Simulation summary

near-interfacial V_O in an amorphous Al2O3/InGa3Zn2O8 bilayer, both layers amorphous, d = 4.0 Å from interface 1 into a-InGa3Zn2O8, first shell 2 Ga / 1 In / HSE (remark: one site in one model; shallow levels aren't counted; a nearby site is lower; a lower state of another sort isn't counted; a lower structure may be missing) / stable charge state at the VBM of amorphous InGa3Zn2O8: 2 e / stable charge state with the Fermi level at the conduction band minimum of a-InGa3Zn2O8: 0.00 e